Computed values

monoclinic ZrO2 in P21/c, La on Zr's site next to Ta on Zr's site, charge -1, spin 1/2, about C1 symmetry, nucleus: O with 1 Ta at 2.14 Å and 3 Zr at 2.17 to 2.26 Å, 2.14 Å from the atom with the most spin
functional: PBEsol on HSE06 geometries
¹⁷O Fermi contact term: 1.38 MHz
anisotropic part b of the ¹⁷O hyperfine interaction (A∥ = a_iso + 2b): -3.05 MHz
¹⁷O NQCC: -1.04 MHz
local spin population from Voronoi analysis: 0.033 electrons

reaction chd* → cyclo[CH2CHCHCHCHCH]* + H* on Rh(111) precovered with 1.9 (EtCp) per nm², 1.57 nm² cell, chd: 1,3-cyclohexadiene
functional: optB88-vdW//rev-vdW-DF2
remark: the same calculation in rev-vdW-DF2 missed its lab check on clean surfaces' barriers
barrier height from the adsorbed reactant to the transition state: 0.45 eV